[DFT-r2SCAN] Cu2P (P4/nmm), (100) surface, 10.9 Å film: mean distance to the nearest neighbour = 2.284 Å, distance between the film's outermost nuclei = 9.548 Å, shortest distance between two atoms = 2.203 Å
[DFT (LDA)] AsSc4Te4 (No. 12), neutral Te monovacancy (4-fold site), 27-atom supercell, referenced to the pure elements (remark: doubtful: it includes the strain energy of another functional's geometry): formation energy = 3.37 eV
[DFT-HSE06] F6NiSn2(10-10) slab (No. 147), 5.1 Å thick film: surface energy = 0.10 J/m²
[r2SCAN+rVV10] NbP4Ta3 (No. 25), neutral P monovacancy (site 1 of 4), 32-atom host supercell: density of states within about 0.4 eV of the Fermi level = 0.274 states/eV per atom
[r2SCAN+rVV10] Al2NiPd3Zr2(11-20) slab (No. 156), 6.3 Å thick film: work function = 4.43 eV
[DFT-PBEsol] Ca5In4Zn(110) slab (No. 123), 5.3 Å thick film (remark: doubtful: the cells may differ in a second way, such as a distortion that only some of them made, so their differences needn't come from the stated change): surface energy = 0.70 J/m²
[DFT-r2SCAN] Sc3Pd2Cu (P-3m1), Zr substituting for Sc (next to 1 Cu and 7 Pd), 1 in 18: lattice constant a = 4.637 Å, lattice constant c = 11.39 Å, mean distance from the doped site to its 8 nearest neighbours = 2.813 Å, change in volume per atom = 0.377 %
[rVV10] SbScSe2Te (No. 1), neutral Se self-interstitial, 40-atom host supercell: theoretical widest gap near the Fermi level = 0.756 eV, theoretical gap between filled and empty levels = 0.756 eV
[r2SCAN+D3(BJ)] Al2Mg2S3Te2 (No. 164): electron effective mass = 0.34 electron masses
[SevenNet-l3i5 (machine-learned potential)] Cd4CuIn2NaS8 (No. 38): bulk modulus = 50 GPa
[optB88-vdW] As4HfPd4Zr2 (No. 1), neutral Pd antisite on the Zr site (5-fold site), 33-atom supercell, referenced to the pure elements (remark: doubtful: it includes the strain energy of another functional's geometry): formation energy = 2.71 eV
[DFT-r2SCAN] CdHfMgZn (No. 47): density = 8.312 g/cm³, mean distance to the nearest neighbour = 2.887 Å, mean distance from Zn to its 14 nearest neighbours = 3.111 Å, mean distance from Cd to its 14 nearest neighbours = 3.111 Å
[DFT-PBEsol] C3MoSi2 (No. 186): density of states within about 0.4 eV of the Fermi level = 0.308 states/eV per atom
[DFT-HSE06] Ge3SSe4Sn2 (No. 8), neutral Ge monovacancy (site 1 of 3), 30-atom host supercell: theoretical gap between filled and empty levels = 0.000 eV
[DFT-PBEsol] LaTa2Fe3 (P4/mmm), (110) surface, 6.4 Å film: surface energy = 2.00 J/m²
[PET-OMat-S (machine-learned potential)] Co5Te6 (No. 148): volume = 19.0 Å³ per atom
[DFT-r2SCAN] Pt7Ag5 (P2/m), (100) surface, 17.8 Å film: work function = 5.18 eV
[DFT (LDA)] AsCuO4Tl2 (No. 4), neutral Tl monovacancy (4-fold site), 32-atom supercell, referenced to the pure elements (remark: doubtful: it includes the strain energy of another functional's geometry): formation energy = 2.11 eV
[DFT-PBEsol] LaCe3Ni4Bi4 (P-43m): magnetic moment = 0.22 μB per atom
[DFT-r2SCAN] ZrPS (P4/nmm), (100) surface, 3.6 Å film: mean distance to the nearest neighbour = 2.484 Å, distance between the film's outermost nuclei = 3.016 Å, shortest distance between two atoms = 2.329 Å
[r2SCAN+SOC] SrCuPtGe2 (I-4m2), (100) surface, 8.6 Å film: surface energy = 0.93 J/m²
[r2SCAN+rVV10] AuCu3-type Tl3Yb(111) slab, 10.9 Å thick film (remark: doubtful): density of states within about 0.2 eV of the Fermi level = 0.668 states/eV per atom
[BEEF-vdW] AsNiPZr2(11-20) slab (No. 194), 3.8 Å thick film: work function = 4.33 eV
[PET-OMat-S (machine-learned potential)] Ni6Sc2Si(0001) slab (No. 164), 5.3 Å thick film: surface energy = 1.52 J/m²
[vdW-DF2] C4MoSiTi2 (No. 156), Sb-on-Si substitution (site 1 of 2), on 1 of 6 sublattice sites (remark: doubtful: it includes the strain energy of another functional's geometry): substitution energy = 2.22 eV
[DFT-r2SCAN] Nb3Ru4Ta(110) slab (No. 123), 8.6 Å thick film: density of states within about 0.2 eV of the Fermi level = 0.932 states/eV per atom
[PET-MAD-S 1.6 (machine-learned potential)] InN6Sc2Y3 (No. 10), neutral Sc antisite on the Y site (site 1 of 2), 24-atom supercell, referenced to the pure elements: formation energy = -0.41 eV
[DFT-r2SCAN] CuIn3(010) slab (No. 11), 3.9 Å thick film: theoretical band gap = 0.00 eV
[DFT-PBEsol] O9Pb2SrTi3 (No. 6), Sn-on-Ti substitution (site 2 of 3), on 1 of 6 sublattice sites: substitution energy = 4.81 eV
[r2SCAN+rVV10] HfPtSe2Te2 (P-3m1), Bi substituting for Te, 1 in 8: lattice constant a = 3.815 Å, lattice constant c = 11.96 Å, mean distance from the doped site to its 3 nearest neighbours = 2.981 Å, change in volume per atom = -1.180 %
[DFT-PBEsol] In4Au3SnBi (P3m1), Cd substituting for In (site 2 of 4), 1 in 16: density of states within about 0.4 eV of the Fermi level = 0.368 states/eV per atom
[DFT-r2SCAN] 24R-SiC (R3m), W substituting for Si (site 4 of 8), 12.5% W (remark: doubtful): net spin moment of the cell = 0.321 μB, largest spin moment on one atom = 0.124 μB